Calculated properties

r²SCAN predicts that PbTi₂O₅ (Pmmn) has a hole Fröhlich polaron binding energy of 192 meV and a binding energy Eb of the Frohlich electron polaron of 210 meV.